Calculated properties

At the hybrid DFT (HSE06) level, a (10-10)-cut slab of Sc3RhNi2Sn3 (film thickness ~13 Å, plane indexed on the ordered lattice) shows a calculated electronic band gap of 0.00 eV.
According to hybrid DFT (HSE06), a (11-20)-cut slab of SrRh2Zn (thickness ≈ 11 Å, indices referred to the ordered cell, Co substituted for the outermost Rh) has a calculated electronic band gap of 0.00 eV.